Calculated properties

[PBE+D3(BJ)] Bi2Te3-type indium(III) telluride, 2D form, 2-layer: cleavage energy Ecl = 0.53 J m-2
[r2SCAN+D3(BJ)] ordered W0.25Mo0.75S2 (space group Cm): lattice parameter a = 10.99 Å, b = 6.344 Å, unit-cell parameter c = 6.413 Å, density ρ = 5.644 g/cc, ⟨dNN⟩ = 2.399 Å, conventional unit cell angle β = 106.6 degrees
[MACE-MPA-0 (machine-learned potential)] Heusler TiCo2Mn, (110) facet, 6.2-Å-thick slab: E_surf = 2.01 J m-2
[DFT-r2SCAN] NbMo2CN2 (space group P3m1), (11-20) surface, 7.3 Å film: vacuum work function = 4.34 eV
[DFT-PBE] GeTiO3, Al substituting for Ge in a sheet, 1 in 6 (remark: doubtful): vacuum work function = 4.32 eV
[DFT-PBE] SrZrAg2Ga2 (space group Imm2): cell volume per atom = 22.2 Å³/atom
[DFT-PBEsol] Ti2Pd3 (space group Cmcm), (001) surface, 4.6 Å film: ⟨dNN⟩ = 2.514 Å, extent of the slab's atomic coordinates along the surface normal = 2.242 Å, separation of the closest pair of atoms = 2.502 Å
[DFT (LDA)] ordered InP0.5Sb0.5 (space group P3m1), Si dopant on a Sb site, +0.5% biaxial strain in the (0001) plane, 1/9 doping: DOS near EF (about ±0.4 eV) = 0.113 states/eV per atom